Simulation summary

HfOsP (P-62m, #189); r2SCAN meta-GGA (remark: not checked against measurements; the lattice has imaginary phonons at 295 K in one or more functionals); open Fermi surface sheets as a percentage of total Fermi surface area: 91 %; closed electron pocket share of the Fermi surface area: 8 %; S_h,closed/S_FS (area ratio, closed hole pockets to total Fermi surface): 1 %